[DFT-HSE06] CaCrO4 in I41/amd: theoretical smallest direct band-gap energy E_g,dir = 3.68 eV
[r2SCAN+rVV10] S2 Ti5 in I4/mmm: rigidity modulus = 65 GPa, E-modulus = 161 GPa
[r2SCAN+rVV10] Bi6 N8 O32 Rh1 Th1 in Cm: average volume per atom = 13 Å3/atom
[DFT-r2SCAN] In2 La1 in Imma: rigidity modulus = 33 GPa, E-modulus = 82 GPa